Computed values

* beta-gallium oxide (space group C2/m), Va$_{O}$–Al$_{Ga}$ complex, O site with 3 Ga neighbours at a mean 1.91 Å and Ga site with 6 O neighbours at a mean 2.00 Å, magnetic moment 0 μ_B at q = +2 and 1 μ_B at q = +1, metastable configuration at q = +2: DFT-r2SCAN (remark: one charge is never the lowest (negative U); the pair isn't bound at some charges; one vibration describes it poorly; the host also self-traps holes; such barriers missed their lab check, and real ones can be far lower) classical hole capture barrier at charge +1 from the configuration coordinate diagram 0.07 eV